crystal; space group; case; method; remark; effective mass of electrons [m₀]; experimental value
orthorhombic YScGaN3; Imm2; -; WC; -; 0.35; -
tetragonal BePb4SSe4; I4mm; -; r2SCAN+rVV10; -; 0.34; -
tetragonal Mg6ZnS7; I-4m2; -; LDA; -; 0.24; -
orthorhombic InGa3P2As2; Pmm2; -; PBEsol; -; 0.05; -
tetragonal Zn7S5Se2; I-4m2; sheared by +3.38% between the [001] and [100] axes; PBEsol+D3; -; 0.15; -
tetragonal SrPbZr2O6; I-42m; -; WC; doubtful; 0.50; -
tetragonal ordered Mg0.2Zn0.8O; I-4m2; -; PBEsol; -; 0.18; -
La2LuAlO6; Pm; -; PBEsol; -; 0.56; -
SnGeO4; I41md; +3% biaxial strain in the (001) plane, other dimensions held; r2SCAN; -; 0.20; -
orthorhombic Ti2N2O; Cmc21; -; r2SCAN; -; 0.91; -
rhombohedral Li2TaNbO6; R3; -; PBE; doubtful; 1.50; -
monoclinic ordered Ge0.5Si2.5N4; Pm; -; GFN1-xTB (tight binding); -; 0.88; -
Ag3ClBr2; P-3m1; -; RPBE; -; 0.24; -
ScIn2GaN4; Cm; at 5 GPa; revTPSS; -; 0.13; -
alpha-Cs3Sb2Cl9; P321; -2.25% biaxial strain in the (11-20) plane; PBE; -; 1.01; -
SiO2; P1; -1% biaxial strain in the (001) plane; LDA; -; 2.90; SiO2 (amorphous): electron mass = 0.5 m_e (film, tunnelling effective mass, thermally grown thin oxide, Fowler-Nordheim tunnelling)
cubic Mg4ZrN4; P-43m; under biaxial strain of +1% in the (001) plane; PBE; -; 0.38; -
tetragonal CdSnO2; P4/nmm; P = 1 GPa; r2SCAN+rVV10; -; 0.47; -
orthorhombic Ba2TiPbO6; Amm2; -; PBEsol; -; 0.57; -
rhombohedral Sb3AsSe3; R3m; [1-100] axis strained uniaxially by +1.2%; PBE+D3; doubtful; 0.89; -
BiSbSeTe2; -; 2D slab; PW91; -; 0.10; -
orthorhombic Ba2ZrTiO6; Pmm2; [100] axis strained uniaxially by +1.6%; PBEsol; doubtful; 0.89; -
monoclinic PbSe2O5 (lead diselenite); P21/c; -; mBJ; -; 1.59; -
SnSiO4; R-3m; -; PBE; -; 0.44; -